Calculated properties

ScFeSi, (100) film, about 10 Å thick (on the ordered crystal's own axes) by PBEsol => average DOS within approximately ±0.2 eV of the Fermi level 0.802 states/eV per atom, electron spin polarization in an energy window around EF -38.84 %, maximum spin magnetic moment on a single atom 1.553 μ_B